Q: What does r2SCAN with HSE06's shift give for amorphous AsSbSe (atomic ratio As:Sb:Se = 17:33:50) (remark: a learned potential made the glass; this method failed a lab check: Tauc gap, between like materials)?
A: The calculated band gap energy by the Tauc method is 1.196 eV.

Task: estimate the r2SCAN+rVV10 result for amorphous In14Sn13.2Al6.6Hf2.9O63.2 (remark: a learned potential made the glass; this method failed its lab check; its conductivities tend to be low).
Answer: harmonic (Allen-Feldman) thermal conductivity at 600 K 0.953 W/m-K

Task: estimate the r2SCAN+rVV10 result for amorphous Zr31.6Al2O66.3 (remark: a learned potential made the glass).
Answer: gravimetric density 5.402 g/cc, modulus of elasticity 142.634 GPa, avg. CN of cations 6.471, average bond length 2.120 Å and energy of formation ΔE_f -3.642 eV/atom

Task: estimate the r2SCAN+rVV10 result for amorphous SiSe (atomic ratio Si:Se = 33:67) (remark: a learned potential made the glass; this method failed its lab check; its conductivities tend to be low).
Answer: harmonic (Allen-Feldman) thermal conductivity at 600 K 0.180 W/m-K

Q: What does r2SCAN+rVV10 give for amorphous In28Ga12O60 (remark: a learned potential made the glass)?
A: The amorphous limit of thermal conductivity (Cahill–Pohl) at 300 K is 0.91 W/m-K, the glass-limit thermal conductivity from Cahill's formula for T ≫ Θ_D is 1.0 W/m-K, the compressional wave velocity is 5.01 km/s and the shear wave velocity is 2.51 km/s.

Task: estimate the HSE06 result for As_Hf in amorphous Al2HfO5 (site-to-site average) (remark: this method missed its lab check; a learned potential made the glass).
Answer: E_vert(-1→0) referenced to the valence band maximum 0.59 eV and energy separation from the vertical -1 → 0 level up to the conduction band edge 5.14 eV

Task: estimate the r2SCAN+rVV10 result for amorphous Si95Zr5 oxynitride with 23% N (remark: a learned potential made the glass).
Answer: high-frequency dielectric constant ε_∞ 2.71 and static relative permittivity 5.58

Task: estimate the r2SCAN+rVV10 result for amorphous Si23.2Zn8.7Ti4.3O63.8 (remark: a learned potential made the glass).
Answer: gravimetric density 2.853 g/cc, modulus of elasticity 62.706 GPa, avg. CN of cations 4.083, average bond length 1.740 Å and energy of formation ΔE_f -2.742 eV/atom

Task: estimate the r2SCAN+rVV10 result for amorphous Sn51Zn18In17Ga14 oxide (remark: a learned potential made the glass; this method failed its lab check; its conductivities tend to be low).
Answer: harmonic (Allen-Feldman) thermal conductivity at 600 K 0.929 W/m-K

Task: estimate the r2SCAN result for amorphous FeMoB (atomic ratio Fe:Mo:B = 64:13:23) (remark: a learned potential made the glass).
Answer: specific mass 7.72 g/cc

Q: What does r2SCAN+rVV10 give for amorphous SbSe (atomic ratio Sb:Se = 36:64) (remark: a learned potential made the glass)?
A: The gravimetric density is 5.144 g/cc, the modulus of elasticity is 18.497 GPa, the average bond length is 2.628 Å and the energy of formation ΔE_f is -0.155 eV/atom.

Task: estimate the r2SCAN+rVV10 result for amorphous Al–Hf–O–N (29.1 at.% Al, 10.8 at.% Hf, 49.9 at.% O and 10.2 at.% N) (remark: a learned potential made the glass).
Answer: high-frequency dielectric constant ε_∞ 3.61 and static relative permittivity 12.7